Formula  Symmetry  Case  Functional  Computed bandgap energy [eV]
HfZrSi2O8  Pmmm, no. 47  -  HSEsol  3.40
TaW3Si3Ge  Pmm2, no. 25  -2.4% biaxial strain in the (100) plane  LDA  0.00
BaCaTi2O6  Amm2, no. 38  -  TPSS  2.04
ScBiFe2O6  R3, no. 146  -  PW91  0.00